Calculated properties

compound, system, functional, remark, result
cubic ZnS (F-43m) containing 8.0×10²⁰ cm⁻³ substitutional I on S sites (3.12% site fraction), "regularly spaced neutral dopants, constrained to the pristine r2SCAN cell, no SO coupling", HSE06 on r²SCAN geometries, not checked against measurements, "band velocity relative to the undoped band's (corrected for the array's band folding, at the Fermi surface) 1.03; spectral weight kept by the unfolded band (at the Fermi surface) 84 %; share of the band on I (at the Fermi surface) 0.5 %; share of the band on the replaced atom before doping (at the Fermi surface) 1.8 %"
Ge (Fd-3m) doped with 1.56 at.% substitutional Zn (6.8×10²⁰ cm⁻³), "non-SOC calculation, ordered array of neutral impurities, host at its undoped r2SCAN lattice constants, conduction band edge defined at L", DFT (r2SCAN), not checked against measurements, "band velocity relative to the undoped band's (corrected for the array's band folding, at the Fermi surface) 0.99; spectral weight kept by the unfolded band (at the Fermi surface) 74 %; share of the band on Zn (at the Fermi surface) 5.9 %; share of the band on the replaced atom before doping (at the Fermi surface) 1.6 %"
rutile GeO2 (P42/mnm) with Zr on 4.17% of the Ge sites (1.5×10²¹ cm⁻³), "periodic array of neutral dopants, at the undoped r2SCAN lattice, no spin-orbit coupling", LAK on r²SCAN geometries, not checked against measurements, "band velocity relative to the undoped band's (corrected for the array's band folding, conduction band, at the level that one electron per dopant would reach) 0.88; spectral weight kept by the unfolded band (conduction band, at the level that one electron per dopant would reach) 85 %; share of the band on Zr (conduction band, at the level that one electron per dopant would reach) 4.9 %; share of the band on the replaced atom before doping (conduction band, at the level that one electron per dopant would reach) 2.4 %"
crystalline InGaZnO4 (R3m) at a substitutional Lu doping level of 1.4×10²¹/cm³ (Ga-site fraction 11.1%), "Ga and Zn ordered into separate layers, periodic impurities in the neutral charge state, lattice vectors from r2SCAN before doping, SOC off", DFT (r2SCAN), not checked against measurements, "band velocity relative to the undoped band's (corrected for the array's band folding, conduction band, at the level that one electron per dopant would reach) 1; spectral weight kept by the unfolded band (conduction band, at the level that one electron per dopant would reach) 97 %; share of the band on Lu (conduction band, at the level that one electron per dopant would reach) 1.1 %; share of the band on the replaced atom before doping (conduction band, at the level that one electron per dopant would reach) 1.8 %"
S-doped 2H-MoSe2 (P63/mmc) with 1% of Se sites substituted (3.2×10²⁰ cm⁻³), "layered crystal in bulk form, neutral dopant superlattice, r2SCAN+rVV10 cell parameters of the undoped host, SOC excluded", TASK on r²SCAN+rVV10 geometries, not checked against measurements, "band velocity relative to the undoped band's (corrected for the array's band folding, conduction band, at the level that one electron per dopant would reach) 0.99; spectral weight kept by the unfolded band (conduction band, at the level that one electron per dopant would reach) 99 %; share of the band on S (conduction band, at the level that one electron per dopant would reach) 0.2 %; share of the band on the replaced atom before doping (conduction band, at the level that one electron per dopant would reach) 0.2 %"
CdTe (F-43m) with Na replacing 3.12% of the Cd atoms (4.5×10²⁰ cm⁻³), "periodically arranged neutral impurities, cell dimensions from r2SCAN+rVV10 for the undoped crystal, no spin-orbit interaction", DFT (r2SCAN), not checked against measurements, "band velocity relative to the undoped band's (corrected for the array's band folding, at the Fermi surface) 0.94; spectral weight kept by the unfolded band (at the Fermi surface) 93 %; share of the band on Na (at the Fermi surface) 0.1 %; share of the band on the replaced atom before doping (at the Fermi surface) 0.5 %"
BAs (F-43m) with Ge replacing 1.56% of the B atoms (5.7×10²⁰ cm⁻³), "regularly spaced neutral dopants, constrained to the pristine r2SCAN cell, no SO coupling", HSE06 on r²SCAN geometries, not checked against measurements, "band velocity relative to the undoped band's (corrected for the array's band folding, at the Fermi surface) 0.99; spectral weight kept by the unfolded band (at the Fermi surface) 76 %; share of the band on Ge (at the Fermi surface) 6.8 %; share of the band on the replaced atom before doping (at the Fermi surface) 0.7 %"
α-Ga2O3:Si (R-3c) with 1.56% of Ga replaced by Si (6.5 × 10^20 cm^-3), "regularly spaced neutral dopants, constrained to the pristine r2SCAN cell, no SO coupling", TASK on r²SCAN geometries, not checked against measurements, "band velocity relative to the undoped band's (corrected for the array's band folding, at the Fermi surface) 1; spectral weight kept by the unfolded band (at the Fermi surface) 99 %; share of the band on Si (at the Fermi surface) 0.4 %; share of the band on the replaced atom before doping (at the Fermi surface) 0.9 %"